DFT-HSE06 gives the (010) face of In3AlN2As2 [Cm] (film 7.3 angstroms in thickness) (remark: doubtful: it includes the strain energy of another functional's geometry) a surface energy per unit area of 0.31 J/m2.

DFT-HSE06 gives the (100) face of Mg2SnSiAs4 [I-4] (film 9.0 angstroms in thickness) a surface energy per unit area of 0.84 J/m2.

DFT-HSE06 gives the (001) face of Hf2N [Pnnm] (film 6.4 angstroms in thickness) (remark: doubtful: it includes the strain energy of another functional's geometry) a surface energy per unit area of 2.53 J/m2.

optB88-vdW predicts that the (11-20) surface of AuCu2Sn3 [R-3] (3.6 Å film) (remark: doubtful: it includes the strain energy of another functional's geometry) has a surface energy per unit area of 0.84 J/m2.